DFT results

We ran DFT-r2SCAN on V2W (P-3m1) and found that its DOS within ~0.2 eV of EF is 1.200 states/eV per atom, its average Fermi velocity is 3.360 10⁵ m/s, its Drude ħω_p (rms average over x, y and z) is 6.242 eV, its basal-plane Drude plasma energy ħω_p is 6.343 eV, its unscreened plasma frequency along c is 6.037 eV and its ρ × λ (directional average) is 5.751 10⁻¹⁶ Ω m². When infinite-layer CaCuO2 is calculated with BLYP, the enthalpy of formation is -1.98 eV per atom. When Cu2FeInSe4 (I-42m) is calculated with DFT-HSE06, the largest local spin magnetic moment μ_spin is 3.888 μB. We ran r2SCAN+SOC on F6GaRh (R-3) and found that its enthalpy of formation is -2.33 eV per atom. When N2SrTi (R-3m) is calculated with DFT-r2SCAN, the enthalpy of formation is -1.33 eV per atom. When Ir2Y2Zn (Immm) is calculated with PET-MAD-S 1.6 (machine-learned potential) (remark: without LO-TO splitting), the highest optical phonon frequency at Γ is 208 1/cm. We ran DFT-r2SCAN on Ag4Sn2SeS3Te2 (P1) and found that its average distance between S and its 4 nearest neighbours is 2.507 Å. When CoNi3 (R-3m) is calculated with PET-OMat-S (machine-learned potential), the bulk modulus B is 198 GPa. We ran MACE-MPA-0 (machine-learned potential) on O4SbSc (P2_1/c) and found that its V/N is 12.2 A^3/atom. We ran DFT-r2SCAN on Br3ClORbV (P1) and found that its enthalpy of formation is -1.68 eV per atom. We ran DFT (LDA) on AuCu3Ni2 (P4/mmm) (remark: doubtful: the average over energy may be far from the value at the Fermi level itself, and can even change the other way) and found that its DOS within ~0.2 eV of EF is 0.685 states/eV per atom. When alpha-Bi2SeO5 (Aem2) (+1.5% biaxial strain in the (001) plane) is calculated with r2SCAN+D3(BJ), the longest Se–neighbour distance in the first coordination sphere is 1.724 Å and the out-of-plane strain normal to (001) is -0.807 %. When HfSe6SnZr (P312) is calculated with PET-OMat-S+D3(BJ) (machine-learned potential) (remark: without LO-TO splitting), the highest optical phonon frequency at Γ is 236 1/cm. We ran vdW-DF2 on BiKSr (P4/nmm) and found that its V/N is 48.1 A^3/atom. We ran DFT-r2SCAN on CaPbSr2Te4 (P2/m) (remark: doubtful) and found that its directionally averaged hole effective mass (harmonic mean) is 0.925 m_0. When BrIOSr2 (Ima2) is calculated with DFT-r2SCAN, the conduction-band effective mass is 0.34 m_0. When Cu2GeS2Se (Imm2) (-1% biaxial strain in the (001) plane) is calculated with DFT (LDA), the V/N is 18.7 A^3/atom. We ran DFT-r2SCAN on Ga3AlAs2Sb2 (P3m1) (-2% biaxial strain in the (11-20) plane) and found that its strain energy is 8.590 meV per atom and its mean biaxial stress (tension positive) is -2.753 GPa. When BiSb2ScSe2Te4 (Pm) is calculated with r2SCAN+D3(BJ), the calculated density is 6.267 g cm⁻³, the mean nearest-neighbour distance is 2.856 Å, the unit-cell edge length a is 7.325 Å, the length of lattice vector b is 4.152 Å, the unit cell dimension c is 10.46 Å and the lattice parameter β (conventional cell) is 103.9 °. We ran AM05 on WRh3 (P63/mmc) and found that its DOS within ~0.2 eV of EF is 0.731 states/eV per atom. When Ge2Nb2O7 (C2/m) is calculated with DFT-r2SCAN (remark: doubtful), the mean nearest-neighbour distance is 1.930 Å, the unit-cell edge length a is 8.218 Å and the length of lattice vector b is 6.468 Å. We ran DFT-r2SCAN on AlAsInP (P-4m2) and found that its enthalpy of formation is -0.51 eV per atom. When Fe3NiZr8 (P422) is calculated with HSEsol, the V/N is 18.1 A^3/atom. We ran DFT (LDA) on Se2TeZn3 (Imm2) and found that its directionally averaged hole effective mass (harmonic mean) is 0.199 m_0, its G_Hill is 29.28 GPa, its Young's modulus (Voigt–Reuss–Hill average) is 76.44 GPa, its isotropic Poisson ratio (VRH) is 0.305 and its longitudinal wave velocity of the polycrystalline aggregate is 4.270 km/s.